Q: What does r2SCAN+U give for MnKF3 [#74]?
A: The total magnetic moment per atom is 0.0 μB/atom.